Simulation summary

crystal; symmetry; case; theory; remark; result
O vacancy with added H near the amorphous HfO₂/amorphous In₃GaZn₂O₈ interface; -; z = 0.1 Å into amorphous HfO₂, with z = 0 at interface 1; TASK; "one site in one model; shallow levels aren't counted; the passivant doesn't stay bonded at the defect; includes a wider rearrangement of the stack"; "stable charge state q at E_F = E_V (amorphous In₃GaZn₂O₈) 3 e; charge state of lowest formation energy at the conduction band minimum of amorphous In₃GaZn₂O₈ 1 e"
CrB-type ZrAl; Cmcm, orthorhombic; lattice constants a < c < b; PBEsol + Boltzmann transport with electron-phonon scattering; the same calculation in r2SCAN missed its lab check; "electron-phonon resistivity at 295 K along [100] 20.2 micro-ohm cm; ρ_b(295 K), phonon-limited 56.5 micro-ohm cm; ρ_c(295 K), phonon-limited 46.2 micro-ohm cm; 295 K lattice-scattering resistivity ρ_ph (harmonic mean over the three principal axes) 33.8 micro-ohm cm; carrier mean free path of the electrons at 295 K, as the ρλ product over the electron-phonon resistivity 3.98 nm"
interstitial hydrogen in amorphous InGaZnO₄ quenched at 270 K/ps; -; averaged over sites; DD-PBE0; "a learned potential made the glass; leaves out levels buried in the valence band, so may be too shallow"; ε_occ(H) − E_CBM, q = -1 -2.96 eV
GaAs; -; Gd substitutional on Ga, neutral charge state; hybrid DFT (HSE06); from a small supercell, whose images affect the defect strongly; direction-independent on-site spring constant k of gadolinium 10.6 eV/Å²